{"compound": "C20H12N4NiS8", "space_group": "P-1", "system": "3 GPa", "method": "r2SCAN+D3(BJ)", "calculated band gap Eg [eV]": 0.00}
{"compound": "LiPO2", "space_group": "P21/m", "method": "PBE0", "calculated band gap Eg [eV]": 5.53}